Computed values

MgF₂ (magnesium difluoride) (P4₂/mnm), rutile-type structure, uniaxial tension along [110], other stresses relaxed; r2SCAN meta-GGA (remark: past the first instability in r2SCAN); lowest normal-mode frequency of a small supercell at tensile strain ε = 10% (centre-of-mass translations omitted, negative for an unstable mode): -2.19 THz; lowest normal-mode frequency of a small supercell at tensile strain ε = 12.5% (centre-of-mass translations omitted, negative for an unstable mode): -4.88 THz
ZrN (zirconium(III) nitride) (Fm3̄m), [110] tensile deformation with full transverse and shear relaxation; r2SCAN meta-GGA; lowest normal-mode frequency of a small supercell at tensile strain ε = 15% (centre-of-mass translations omitted, negative for an unstable mode): 2.24 THz; lowest normal-mode frequency of a small supercell at tensile strain ε = 20% (centre-of-mass translations omitted, negative for an unstable mode): 0.93 THz
PtAl₂ (platinum dialuminide) (Fm3̄m), fluorite structure, uniaxial tension along [221], all other stress components relaxed; r2SCAN meta-GGA (remark: past the first instability in r2SCAN); lowest normal-mode frequency of a small supercell at tensile strain ε = 12.5% (centre-of-mass translations omitted, negative for an unstable mode): -0.75 THz; lowest normal-mode frequency of a small supercell at tensile strain ε = 15% (centre-of-mass translations omitted, negative for an unstable mode): -1.46 THz; lowest normal-mode frequency of a small supercell at tensile strain ε = 17.5% (centre-of-mass translations omitted, negative for an unstable mode): -1.86 THz; lowest normal-mode frequency of a small supercell at tensile strain ε = 25% (centre-of-mass translations omitted, negative for an unstable mode): -3.03 THz
TiSi2 (Cmcm), C49 structure, axes a < c < b, in shear on (010) along [100], other stresses relaxed; r2SCAN meta-GGA (remark: past the first instability in r2SCAN); minimum phonon frequency over q-points commensurate with a small supercell at a shear strain of 21% (excluding acoustic modes at Γ, imaginary given as negative): 2.13 THz
KTaO₃ (potassium metatantalate) (Pm3̄m), cubic perovskite phase, loaded in tension along [111] under uniaxial-stress conditions; r2SCAN meta-GGA (remark: run without spin, though a magnetic state lies lower at the highest stress; past the first instability in r2SCAN); lowest normal-mode frequency of a small supercell at tensile strain ε = 42.5% (centre-of-mass translations omitted, negative for an unstable mode): -22.05 THz
Al₃Sc (scandium trialuminide) (Pm3̄m), L12 structure, hydrostatic tension of 2 GPa held constant, (111)[112̄] shear, other stresses relaxed, stress and strain zeroed at the hydrostatic state; r2SCAN meta-GGA; minimum phonon frequency over q-points commensurate with a small supercell at a shear strain of 17.5% (excluding acoustic modes at Γ, imaginary given as negative): 1.34 THz
Co (P63/mmc), under a constant hydrostatic pressure of 4 GPa, in tension along [0001], other stresses relaxed, stress and strain counted from the hydrostatic state; DFT (PBEsol); lowest normal-mode frequency of a small supercell at tensile strain ε = 7.5% (centre-of-mass translations omitted, negative for an unstable mode): 2.76 THz; lowest normal-mode frequency of a small supercell at tensile strain ε = 10% (centre-of-mass translations omitted, negative for an unstable mode): 1.32 THz
FeAl (iron monoaluminide) (Pm3̄m), [110] tensile deformation with full transverse and shear relaxation; r2SCAN meta-GGA (remark: a lower, probably false magnetic state was set aside; run without spin, though a magnetic state lies lower at the highest stress; past the first instability in r2SCAN); lowest normal-mode frequency of a small supercell at tensile strain ε = 7.5% (centre-of-mass translations omitted, negative for an unstable mode): -0.81 THz; lowest normal-mode frequency of a small supercell at tensile strain ε = 10% (centre-of-mass translations omitted, negative for an unstable mode): -2.01 THz; lowest normal-mode frequency of a small supercell at tensile strain ε = 15% (centre-of-mass translations omitted, negative for an unstable mode): -2.80 THz; lowest normal-mode frequency of a small supercell at tensile strain ε = 22.5% (centre-of-mass translations omitted, negative for an unstable mode): -3.54 THz
ZnO (zinc monoxide) (P6₃mc), wurtzite-type, compressed along [101̄0] with transverse and shear stresses relaxed to zero; r2SCAN meta-GGA; lowest normal-mode frequency of a small supercell at 14% compression strain (center-of-mass translations omitted, negative for an unstable mode): 1.75 THz